Within PET-OMat-S (machine-learned potential), tetragonal Fe₂CoPd (space group P4/mmm, #123) is found to have an elastic constant C44 of 106.7 GPa, a Poisson's ratio (Hill average) of 0.331, a longitudinal speed of sound in a polycrystal of 4.939 km/s, a transverse speed of sound in a polycrystal of 2.482 km/s and an elastic Debye temperature of 355.4 K.
Within DFT-PBE, rhombohedral Co₃BiO₈ (space group R3̄m, #166) is found to have a volume of 12.3 Å³ per atom.
Within DFT-PBE, cubic MgZnGa₄O₈ (space group F4̄3m, #216) (under biaxial strain of -1.2% in the (110) plane) is found to have a density of 5.529 g/cm³, a mean distance to the nearest neighbour of 1.990 Å, a shortest distance from Mg to its first shell of neighbours of 1.974 Å, a longest distance from Mg to its first shell of neighbours of 1.986 Å and a strain normal to the (110) plane of 0.913 %.
trigonal Al₄Te₂SeS (space group P3m1, #156) was studied in PBE+D3, where its volume equals 27.4 Å³ per atom.
Within DFT-r2SCAN, orthorhombic Hf₂ZrO₆ (space group Immm, #71) (at p = 3 GPa) is found to have a calculated smallest direct gap of 4.099 eV.
Within PET-OMat-S (machine-learned potential), orthorhombic NbAlCoNi (space group Pmmm, #47) is found to have a volume of 13.4 Å³ per atom.
Within DFT-PBE, a 2D sheet of HfO₂ is found to have an ionization potential of 7.88 eV.
Within SCAN, tetragonal MoGeSi (space group I4mm, #107) (under biaxial strain of +1.6% in the (001) plane) is found to have a calculated band gap of 0.00 eV.